First-principles data

* Ca3Pt7Si2 (R-3m, #166): r2SCAN states at the Fermi level per eV per atom of its element (Ca 3d) 0.19, states at the Fermi level per eV per atom of its element (Pt 5d) 0.22, states at the Fermi level per eV per atom of its element (Si 3p) 0.30
* Tl2Hg2ZrCl6 (C2/m): r²SCAN+rVV10 energy of formation -1.39 eV/atom
* CdP14Sn (Pnma, #62): r²SCAN shifted to the HSE06 gap refractive index at long wavelengths 3.04, electronic permittivity 9.23, refractive index at 589 nm 3.46, birefringence at long wavelengths 0.347, birefringence at 589 nm 0.514, onset of direct absorption at 1 per μm 2.30 eV
* scandium monotelluride (P6_3/mmc, #194): r2SCAN resistivity times mean free path along worst axis 42.4 ×10⁻¹⁶ Ω m²
* Fe2Yb (P6_3/mmc, #194): r2SCAN sizes of spin moments (with spin-orbit coupling, Fe) 2.71 μB
* Bi2Ca3O7 (Cmc2_1, #36): r2SCAN states at the Fermi level 0.21 per eV per atom
* CoF6Sr2 (P2_1/c, #14): r²SCAN+U magnetisation 0.26 T
* Ga2Ni9Ru (P4/mmm, #123): r2SCAN electrons per atom (filled shells, Ni 3d) 8.8, band centre from the Fermi level (filled shells, Ni 3d) -2.20 eV, electrons per atom (filled shells, Ru 4d) 7.3, band centre from the Fermi level (filled shells, Ru 4d) -3.38 eV, electrons per atom (filled shells, Ga 4s) 1.3, band centre from the Fermi level (filled shells, Ga 4s) -7.67 eV
* CsLiNaSb (P2_1/m, #11): r²SCAN+rVV10 energy above hull 16 meV/atom, cohesive energy 2.20 eV/atom, density 3.45 g/cm³, formation energy with spin-orbit coupling -0.620 eV/atom
* Al3Cu2PdSc3 (P-62m, #189): r2SCAN shear modulus 45.9 GPa, Young's modulus 121 GPa, Poisson ratio 0.31, density 4.89 g/cm³, hydrostatic bulk modulus 108 GPa, universal anisotropy index 4.3
* BaGaZn (P-1, #2): r2SCAN resistivity times mean free path along worst axis 53.5 ×10⁻¹⁶ Ω m²
* Mg2Ta2Ir3 (R-3m): r2SCAN states at the Fermi level 0.31 per eV per atom
* C5H5AgO4 (C2/c, #15): r²SCAN+rVV10 shifted to the HSE06 gap refractive index at long wavelengths 1.68, electronic permittivity 2.81, refractive index at 589 nm 1.70, birefringence at long wavelengths 0.122, birefringence at 589 nm 0.132, Abbe number 44
* Al3La3Zn2 (Cmcm, #63): r2SCAN absorption of a small sphere in water (400 to 700 nm) 15 μm²/μm³, absorption of a small sphere in water (700 to 1350 nm) 4.4 μm²/μm³
* Ba2IZn2 (R-3m, #166): r²SCAN+rVV10 electrons per atom (filled shells, Ba 5p) 6.0, band centre from the Fermi level (filled shells, Ba 5p) -14.39 eV, electrons per atom (filled shells, Zn 3d) 10, band centre from the Fermi level (filled shells, Zn 3d) -7.16 eV, electrons per atom (filled shells, I 5p) 5.8, band centre from the Fermi level (filled shells, I 5p) -4.86 eV
* SrCaPI (R3m): r²SCAN+SOC valence spin splitting 0.00 meV, conduction spin splitting 0.00 meV
* C14H9Cl3N2 (P-1): r²SCAN+rVV10 electron mass (at 3° from [110]) 7.0 m_e
* InTe2Se (P21/m): r²SCAN+rVV10 permittivity at 633 nm (ε1) -8.7, permittivity at 633 nm (ε2) 19
* Ca2Ni2Ga3 (C2/m): r2SCAN plasma frequency 3.99 eV, rms Fermi velocity 5.42 ×10⁵ m/s, resistivity times mean free path 18.1 ×10⁻¹⁶ Ω m², lowest plasma frequency 3.19 eV, highest plasma frequency 4.63 eV, resistivity times mean free path along best axis 15.2 ×10⁻¹⁶ Ω m²
* FrCuInF6 (Imma): r2SCAN hole mass (along c) 12 m_e, hole mass (along b) 15 m_e, hole mass (along a) 44 m_e
* CsSi2BO6 (I41/acd): r2SCAN electrons per atom (filled shells, Cs 5p) 5.9, band centre from the valence band top (filled shells, Cs 5p) -5.91 eV, electrons per atom (filled shells, Si 3p) 1.0, band centre from the valence band top (filled shells, Si 3p) -4.97 eV, electrons per atom (filled shells, B 2p) 1.1, band centre from the valence band top (filled shells, B 2p) -5.61 eV
* Hf5Ru4V (P4/mmm, #123): r2SCAN mean Bader charge (Hf) 1.42 e, mean Bader charge (V) -0.46 e, mean Bader charge (Ru) -1.66 e
* Ag2Cl8CsSn (P-1, #2), 119Sn Mössbauer spectrum: r²SCAN+rVV10 isomer shift against CaSnO3 or SnO2 (Sn) 0.70 mm/s, quadrupole splitting (Sn) -0.26 mm/s, field gradient Vzz (Sn) 2.77 ×10²¹ V/m², field gradient's asymmetry (Sn) 0.92
* Ca2RhPdN (P4/mmm): r2SCAN interband ε2 (3 eV) 5.6, interband ε2 (5 eV) 3.4
* Ag4Ca5Rh (P4/mmm, #123): r2SCAN energy of formation -0.29 eV/atom
* BaCuS4Ta (P2_1/m, #11): r²SCAN+rVV10 energy above hull 68 meV/atom, cohesive energy 5.19 eV/atom, density 4.95 g/cm³, formation energy with spin-orbit coupling -1.330 eV/atom
* Ta4Nb3Co6 (R-3m): r2SCAN mean Bader basin volume (Ta) 15.3 Å³, mean Bader basin volume (Nb) 14.9 Å³, mean Bader basin volume (Co) 13.3 Å³
* CsF7Sb2 (C2/c, #15): r2SCAN field gradient Vzz (Cs) 4.21 ×10²¹ V/m², field gradient's asymmetry (Cs) 0.36, quadrupole coupling size (Cs) 0.349 MHz, highest NQR line (Cs) 0.074 MHz, field gradient Vzz (Sb) -35.2 ×10²¹ V/m², field gradient's asymmetry (Sb) 0.19
* AuCl8CsHg2 (P-1, #2): r²SCAN+rVV10 mean Bader charge (Cs) 0.89 e, mean Bader charge (Hg) 0.87 e, mean Bader charge (Au) 0.87 e, mean Bader charge (Cl) -0.44 e
* C16H6AuCuF10N2 (P1): r²SCAN+rVV10 nearest neighbours (C–H) 1.09 Å, nearest neighbours (C–N) 1.15 Å, nearest neighbours (C–F) 1.34 Å, nearest neighbours (C–C) 1.38 Å, nearest neighbours (Cu–N) 1.82 Å, nearest neighbours (Au–C) 2.05 Å
* AsBaCuF (P4/nmm, #129): r2SCAN states at the Fermi level 0.34 per eV per atom
* zinc molybdate (P-1, #2): r2SCAN elastic constant (C44) 25.9 GPa, elastic constant (C55) 23.8 GPa, elastic constant (C66) 30.7 GPa, elastic constant (C14) 6.4 GPa, elastic constant (C15) 1.5 GPa, elastic constant (C16) 7.9 GPa